A C atom (bonded to 3 H and Si; one of 3 alike) of intact adsorbed SiMe3Cl on (-111)-oriented monoclinic HfO2 with a hydroxylated surface holding 2.3 terminal OH, 2.3 bridged OH and 2.3 H2O per square nanometre (at a coverage of 0.76/nm²) was studied in HSE06 ΔSCF on r²SCAN+rVV10 geometries (remark: its lab check passed, but had no case like this), where its core-level C 1s binding energy (from the vacuum level of the adsorbate-free surface, calibrated to one measured line) equals 289.78 eV.

Within r²SCAN ΔSCF on r²SCAN+rVV10 geometries, a C atom (in a molecule with no bond to the surface; bonded to 3 H and N; one of 6 alike) of intact adsorbed HfCp(NMe2)3 on MgO(100) (clean surface) (at a coverage of 0.71/nm²) (remark: its lab check passed, but had no case like this) is found to have a core-level C 1s binding energy (from the vacuum level of the adsorbate-free surface, calibrated to one measured line) of 290.46 eV.

Within r²SCAN ΔSCF on r²SCAN+rVV10 geometries, a C atom (in a molecule with no bond to the surface; bonded to 2 O and C) of intact adsorbed acetic acid on amorphous Si3N4 with 4.3 NH2 and 4.3 NH per nm² (coverage 0.86 per nm²) (remark: its lab check passed, but had no case like this; one small patch, and a learned potential made the glass; the surface is metastable, as it has a lower form; less sure, as electrons probably drifted into a level that the hole pulls down) is found to have a core-level C 1s binding energy (from the vacuum level of the adsorbate-free surface, calibrated to one measured line) of 292.97 eV.

A C atom (in C2H5; bonded to 2 H and C, and to Ge of the surface) of reacted ZnEt2 (split into C2H6OZn (with OH from the slab, on O) and C2H5 (on Ge)) on Ge(100)-(2×1), with one OH and one H on each dimer, and every OH on the same side of the row (coverage 0.78 per nm²) was studied in HSE06 ΔSCF on r²SCAN+rVV10 geometries (remark: its lab check passed, but had no case like this; other products may be lower), where its core-level C 1s binding energy (from the vacuum level of the adsorbate-free surface, calibrated to one measured line) equals 288.75 eV.

A C atom (bonded to 3 H and C; 1.4 Å above the adsorbate-free surface's top heavy atom) of intact adsorbed AlEt2Cl on (101) surface of α-cristobalite SiO2 with a single-silanol density of 4.9 nm⁻² (at a coverage of 0.61/nm²) was studied in PBEsol ΔSCF on r²SCAN+rVV10 geometries (remark: its lab check passed, but had no case like this), where its core-level C 1s binding energy (from the vacuum level of the adsorbate-free surface, calibrated to one measured line) equals 289.88 eV.

Within r²SCAN ΔSCF on r²SCAN+rVV10 geometries, a C atom (bonded to 3 H and C; one of 8 alike) of intact adsorbed Hf(OiPr)4 on amorphous Al2O3 with 7.2 OH per nm² (coverage 0.45 per nm²) (remark: its lab check passed, but had no case like this; one small patch, and a learned potential made the glass; the surface is metastable, as it has a lower form) is found to have a core-level C 1s binding energy (from the vacuum level of the adsorbate-free surface, calibrated to one measured line) of 289.44 eV.

A C atom (bonded to H and 2 C, and to 3 Ta of the surface; one of 2 alike) of intact adsorbed HfCp(NMe2)3 on bare Ta(110) slab (at a coverage of 0.81/nm²) was studied in PBEsol ΔSCF on r²SCAN+rVV10 geometries (remark: its lab check passed, but had no case like this; partly dissociated, with a bond stretched by over 18%), where its core-level C 1s binding energy (from the Fermi level, calibrated to one measured line) equals 284.88 eV.

A C atom (bonded to H and 2 C; C-C 1.36 to 1.49 Å) of intact adsorbed aniline on clean Si(111)-(2×2) adatom–rest-atom surface (at a coverage of 0.65/nm²) was studied in PBEsol ΔSCF on r²SCAN+rVV10 geometries (remark: the real surface's full reconstruction is left out), where its core-level C 1s binding energy (from the vacuum level of the adsorbate-free surface, calibrated to one measured line) equals 288.46 eV.

Within r²SCAN ΔSCF on r²SCAN+rVV10 geometries, a C atom (bonded to H and 2 N; C-N 1.33 Å) of intact adsorbed 1,2,4-triazole on OH-terminated anatase TiO2(001) (4.7 terminal OH nm⁻²) (at a coverage of 0.78/nm²) (remark: the real surface's full reconstruction is left out) is found to have a core-level C 1s binding energy (from the vacuum level of the adsorbate-free surface, calibrated to one measured line) of 292.38 eV.

A C atom (in C4H10AlO; bonded to 3 H and C; one of 2 alike) of the adsorbed product of the step Si-H* + AlMe2(OiPr) → Si-AlMe(OiPr)* + CH4 on Si0.5Ge0.5(100)-(2×1):H with one H per dimer atom (at a coverage of 0.82/nm²) was studied in PBEsol ΔSCF on r²SCAN+rVV10 geometries (remark: its lab check passed, but had no case like this; one random arrangement of the alloy; the product may have lower forms), where its core-level C 1s binding energy (from the vacuum level of the adsorbate-free surface, calibrated to one measured line) equals 289.28 eV.

Within RPBE ΔSCF on r²SCAN+rVV10 geometries, a C atom (bonded to O and 2 C) of intact adsorbed acetylacetone (enol) on bare Pt(111) (coverage 0.94 per nm²) (remark: its lab check passed, but had no case like this) is found to have a core-level C 1s binding energy (from the Fermi level, calibrated to one measured line) of 285.64 eV.

Within r²SCAN ΔSCF on r²SCAN+rVV10 geometries, a C atom (in C3H9Si; bonded to 3 H and Si; one of 3 alike) of the adsorbed product of the step O-H* + SiMe3(NMe2) → O-SiMe3* + HNMe2 on hydroxylated wurtzite-phase ZnO(10-10) carrying 3.0 terminal and 3.0 bridging OH with 3.0 co-adsorbed H2O per nm² (at a coverage of 0.75/nm²) (remark: its lab check passed, but had no case like this; the product may have lower forms) is found to have a core-level C 1s binding energy (from the vacuum level of the adsorbate-free surface, calibrated to one measured line) of 288.63 eV.